- RbKTl2Br2Cl2 (space group P2/m, no. 10): r2SCAN0 cell volume per atom 36.0 Å³ per atom